{"compound": "LaH3", "space_group": "Fm-3m", "system": "+1% uniaxial strain along [110]", "method": "MACE-MPA-0 (machine-learned potential)", "remark": "without LO-TO splitting", "highest zone-center phonon [cm-1]": 961}
{"compound": "Zr2WMoN4", "space_group": "No. 8", "system": "-1% biaxial strain in the (001) plane", "method": "DFT (PBEsol)", "volume [Å³/atom]": 11}
{"compound": "3R-WS2", "space_group": "R3m", "experimental value": "optical gap 2.07 eV (3R)", "method": "DFT-LDA", "calculated band gap [eV]": 0.8}
{"compound": "KNaTiO3", "space_group": "C2/c", "system": "+3% uniaxial strain along [010]", "method": "DFT (PBEsol)", "longest distance from Na to its first shell of neighbours [Å]": 2.374, "mean transverse strain [%]": -0.654}